{"formula": "SnGeSiO6", "sg": "No. 149", "xc": "DFT (PBEsol)", "average electron effective mass [mₑ]": 0.26}
{"formula": "yttrium hafnium niobium oxide YHf2NbO8", "sg": "No. 82", "xc": "DFT (r2SCAN)", "average electron effective mass [mₑ]": 2.20}
{"formula": "Ba2ZrTiN4", "sg": "I-4", "xc": "DFT (PBEsol)", "remark": "doubtful", "average electron effective mass [mₑ]": 1.34}
{"formula": "rubidium silver hydride RbAgH3", "sg": "No. 139", "xc": "DFT (r2SCAN)", "average electron effective mass [mₑ]": 0.50}
{"formula": "AuRbH2I4", "sg": "No. 23", "xc": "DFT-LDA", "average electron effective mass [mₑ]": 0.31}
{"formula": "barium aluminum bismuth oxide Ba2AlBiO6", "sg": "No. 225", "xc": "TASK", "average electron effective mass [mₑ]": 0.21}
{"formula": "HgCd4S3Se2", "sg": "No. 44", "xc": "DFT (PBEsol)", "average electron effective mass [mₑ]": 0.05}
{"formula": "Al2CO", "sg": "No. 166", "xc": "TASK", "average electron effective mass [mₑ]": 0.34}